Simulation summary

VNbCSn in P-3m1, neutral H interstitial, 32-atom cell by r2SCAN → largest shift of a host atom 0.134 Å
tetragonal NiSc2Mg in P4/mmm, #123, lead dopant on a magnesium site, 1 in every 8 substituted by r2SCAN → substitution energy -1.3 eV
monoclinic Bi2MnMgS4Br2 (010) in C2/m, #12, d_slab = 7.8 Å by r²SCAN+rVV10 (remark: not the ground state; doubtful: it includes the strain energy of another functional's geometry) → surface energy 0.6 J/m2
TlCr5Se8 in P-1, V substituting for Cr (site 1 of 3), 1 in 10 by MACE-MPA-0 (machine-learned potential) → substitution energy -0.4 eV
infinite-layer CuCaO2, iron dopant on a calcium site, 1 in every 8 substituted by OFR2 → density of states within about 0.4 eV of the Fermi level 0.233 states/eV per atom, spin polarisation near the Fermi level -10.94 %, net spin moment of the cell 4.638 μB, largest spin moment on one atom 3.854 μB
Na4NiPtSe4 in Cm by PBEsol → mean electron mass 0.66 m_e
cubic ReZnBa2O6 in Fm-3m, #225, neutral vacant rhenium site, periodic cell with 40 atoms by MS-B86bl → net spin moment of the cell 1 μB, largest spin moment on one atom 0.078 μB
orthorhombic AlYN2 (010) in Pna21, #33, d_slab = 10.5 Å by HSE06 → theoretical smallest direct gap 3.011 eV
monoclinic ordered In0.5Ga0.25Al0.25Te in C2, #5 by r²SCAN+rVV10+SOC (remark: doubtful: it includes the strain energy of another functional's geometry) → energy of formation -0.3 eV/atom
rhombohedral ordered In0.2Ga0.8As0.6Sb0.4 in R3m, #160, germanium dopant on a gallium site (next to 3 As and 1 Sb), 1 in every 12 substituted by PET-OMAD-S (machine-learned potential) → substitution energy 0.9 eV
tetragonal ordered In0.5Al0.5S (100) in I4/mcm, #140, d_slab = 11.7 Å by SCAN+rVV10 (remark: doubtful: it includes the strain energy of another functional's geometry) → surface energy 0.3 J/m2
hexagonal Sn3Pt2 in P63/mmc, #194, cadmium dopant on a tin site (10-fold site), Cd doping level: 16.7% by r²SCAN+SOC → density of states within about 0.4 eV of the Fermi level 0.300 states/eV per atom
tetragonal FeSi2 in P4/mmm, #123, beryllium dopant on an iron site, 1 in every 8 substituted by BEEF-vdW → substitution energy 2.1 eV
alpha-PbO2, aluminum dopant on a lead site, 1 in every 8 substituted by PBEsol+SOC → net spin moment of the cell 1.074 μB, largest spin moment on one atom 0.395 μB, largest orbital moment on one atom, in size 0.003 μB
BaLaAuTe3 in P21/m, neutral Te vacancy (next to 3 Au, 2 Ba and 1 La), 24-atom cell, from the pure elements by PET-OMat-S (machine-learned potential) → defect formation energy 1.7 eV
tetragonal Sn2Pt2MnLi in P-4m2, #115 by LDA+SOC → theoretical band gap 0.0 eV